When an O atom (bonded to 1 Ga and 2 Zn; 2.81 Å from the defect) at interstitial H (charge -1; as a hydroxyl; nearest metals Zn at 2.4 Å, Zn at 2.4 Å, Zn at 2.5 Å, Zn at 2.6 Å and Ga at 2.7 Å) in amorphous Ga-Zn mixed oxide with a molar Ga-to-Zn ratio of 1:1 is calculated with DFT-r2SCAN (remark: not checked against measurements; a learned potential made the glass; metals trap two of the electrons; includes a lasting rearrangement of the glass; without the cell's charged background, about 0.2 eV higher per unit of positive charge; with the core hole its sign may differ), the ΔEB(O 1s, initial state) with respect to the pristine-film O average is -0.64 eV and the O 1s binding energy shift without final-state effects, relative to the same atom in the absence of the defect is -0.34 eV.